compound & system & functional & remark & result \\
\hline
reconstruction of clean monoclinic HfO2(001) in which S was then put in place of O at 2.8 per nm² & recoil ejection of HfS from the surface, kick along the outward normal to the group HfS as a whole with ligands that it shared with its neighbours, which has 4 Hf-O, 1 Hf-S and 1 S-Hf bonds to the surface and whose Hf lies 1.16 Å below the highest atom, 1.06 nm² cell at 0 K, one trajectory after a recoil of 18.43 eV, the departing fragment being the kicked atoms with any ligands that hung on them, less any that have broken away & r2SCAN molecular dynamics & - & height gained by the departing fragment at t = 128.03 fs 3.55 Å; height gained by the departing fragment at t = 161.03 fs 4.03 Å; height gained by the departing fragment at t = 201.88 fs 4.52 Å; height gained by the departing fragment at t = 247.37 fs 5.01 Å \\
β-Si3N4(0001) with 6.0 F and 6.0 NH per nm² & recoil ejection of SiF from the surface, kick along the outward normal to the group SiF as a whole, which has 3 Si-N bonds to the surface and whose Si lies 1.28 Å below the highest atom, 1.50 nm² cell at 0 K, one trajectory after a recoil of 21.86 eV, the departing fragment being the kicked atoms with any ligands that hung on them, less any that have broken away & r2SCAN molecular dynamics & - & height gained by the departing fragment at t = 76.17 fs 3.52 Å; height gained by the departing fragment at t = 119.61 fs 4.00 Å \\
initially bare Al(110), then modified (added Br: 8.9 per nm²) & recoil ejection of Br from the surface, kick along the outward normal to the Br atom, which has 1 Br-Al bond to the surface and is outermost, 0.90 nm² cell at 0 K, one trajectory after a recoil of 2.707 eV, the departing fragment being the kicked atoms with any ligands that hung on them, less any that have broken away & r2SCAN molecular dynamics & - & height gained by the departing fragment at t = 22.74 fs 0.56 Å; height gained by the departing fragment at t = 46.12 fs 1.04 Å; height gained by the departing fragment at t = 81.18 fs 1.54 Å; height gained by the departing fragment at t = 357.78 fs 2.01 Å \\
(110)-oriented molybdenum with 4.8 × 10¹⁴ hydrogen atoms/cm² added to its bare surface & recoil ejection of MoH from the surface, kick along the outward normal to the group MoH as a whole with ligands that it shared with its neighbours, which has 10 Mo-Mo, 1 Mo-H and 2 H-Mo bonds to the surface and whose Mo lies 1.10 Å below the highest atom, 0.84 nm² cell at 0 K, one trajectory after a recoil of 7.958 eV, the departing fragment being the kicked atoms with any ligands that hung on them, less any that have broken away & r2SCAN molecular dynamics & - & height gained by the departing fragment at t = 13.99 fs 0.54 Å; height gained by the departing fragment at t = 27.19 fs 1.00 Å; height gained by the departing fragment at t = 44.79 fs 1.56 Å; height gained by the departing fragment at t = 62.39 fs 2.04 Å; height gained by the departing fragment at t = 84.39 fs 2.53 Å; height gained by the departing fragment at t = 110.79 fs 3.00 Å \\
reconstructed amorphous SiO2 with OH, plus 4.1 HCl per nm² & recoil ejection of SiCl2 from the surface, kick along the outward normal to the group SiCl2 as a whole, which has 2 Si-O bonds to the surface and whose Si lies 2.29 Å below the highest atom, 1.45 nm² cell at 0 K, one trajectory after a recoil of 24.4 eV, the departing fragment being the kicked atoms with any ligands that hung on them, less any that have broken away & r2SCAN molecular dynamics & a learned potential made the glass & height gained by the departing fragment at t = 7.84 fs 0.53 Å; height gained by the departing fragment at t = 15.82 fs 1.03 Å; height gained by the departing fragment at t = 25.54 fs 1.56 Å; height gained by the departing fragment at t = 35.95 fs 2.04 Å; height gained by the departing fragment at t = 47.95 fs 2.55 Å; height gained by the departing fragment at t = 61.45 fs 3.05 Å \\